Simulation summary

Experimentally, ZnAl2O4 (Fd-3m) has a thermal conductivity of 27.3 W/(m K) (ceramic, 97.0% dense, xenon flash). gahnite (ZnAl2O4) was studied in PET-MAD-S 1.6 (machine-learned potential), where its average κL at 300 K equals 25.81 W/(m K) and its mean phonon thermal conductivity κph at 300 K, excluding phonon-isotope scattering equals 26.57 W/(m K). Within r²SCAN+D4, Ag1 F2 Na1 in R-3m, rhombohedral is found to have a calculated lowest direct band-gap energy E_dir of 3.589 eV.